We ran DFT (r2SCAN) on orthorhombic Ir3RuO8 (space group Immm) and found that its Re ε_r at 633 nm wavelength is -1.3 and its imaginary dielectric function ε_2(633 nm) is 4.5. We ran DFT (r2SCAN) on orthorhombic Mo5Ti (space group Cmmm) and found that its imaginary dielectric function ε_2 (interband only) at 0.5 eV is 69, its imaginary dielectric function ε_2 (interband only) at 0.75 eV is 47, its imaginary dielectric function ε_2 (interband only) at 1 eV is 39, its imaginary dielectric function ε_2 (interband only) at 1.25 eV is 39, its imaginary dielectric function ε_2 (interband only) at 1.5 eV is 32 and its imaginary dielectric function ε_2 (interband only) at 2 eV is 29. We ran DFT (r2SCAN) on the 119Sn Mössbauer spectrum of monoclinic SnZnP4O12 (space group C2/c) and found that its Sn Mössbauer shift δ (w.r.t. CaSnO3 or SnO2) is 4.70 mm/s, its ΔE_Q(Sn) is -0.42 mm/s, its main component V_zz of the EFG tensor at Sn is 4.44 ×10²¹ V/m² and its electric field gradient asymmetry η at the tin nucleus is 0.96. When triclinic Co3TeO8 (space group P1) is calculated with r2SCAN+U, the magnetic moment per atom is 0.08 μB per atom. We ran r2SCAN+rVV10 on the 121Sb Mössbauer spectrum of orthorhombic Ag2SbTeSe2 (space group Cmc2_1) and found that its antimony isomer shift referenced to InSb is -3.49 mm/s, its antimony nuclear quadrupole coupling e²Qq is 3.39 mm/s, its main component V_zz of the EFG tensor at Sb is -7.74 ×10²¹ V/m² and its electric field gradient asymmetry η at the antimony nucleus is 0.07. We ran DFT (r2SCAN) on orthorhombic Zn6ZrMg5 (space group Cmmm) and found that its volume-normalised absorption cross-section of a small spherical particle in water over 400–700 nm is 12 μm²/μm³ and its volume-normalised absorption cross-section of a small spherical particle in water over 700–1350 nm is 3.5 μm²/μm³. We ran r2SCAN+rVV10 on monoclinic VAgRbTe3 (space group P2_1/m) and found that its average volume per atom is 29.6 A^3/atom. When LaPd2As2 (space group P4/nmm) is calculated with DFT (r2SCAN), the average La Bader charge is 1.65 e, the average Pd Bader charge is -0.43 e and the average As Bader charge is -0.40 e. When YBO2Te (space group Cmc21) is calculated with DFT (r2SCAN), the m*_DOS (electrons) is 1.9 m_e, the effective density of states for electrons at T = 300 K is 6.5e+19 cm⁻³, the energy separation between the two lowest conduction bands is 0.00 eV, the effective mass of holes is 0.55 m_e, the hole DOS effective mass is 1.5 m_e and the valence-band effective DOS at 300 K is 4.5e+19 cm⁻³. We ran DFT (r2SCAN) on orthorhombic SnNiCu2 (space group Pmmn) and found that its 3d-projected electron count per Cu site in the occupied bands is 9.8, its occupied Cu 3d band center relative to the Fermi level is -3.32 eV, its 3d-projected electron count per Ni site in the occupied bands is 9.0, its occupied Ni 3d band center relative to the Fermi level is -1.68 eV, its 5s-projected electron count per Sn site in the occupied bands is 1.5 and its occupied Sn 5s band center relative to the Fermi level is -8.44 eV. We ran DFT (r2SCAN) on monoclinic InY5 (space group Cm) and found that its formation energy per atom is -0.18 eV per atom. We ran r2SCAN+rVV10 on rock-salt PuAs and found that its average Pu Bader charge is 1.54 e and its average As Bader charge is -1.54 e.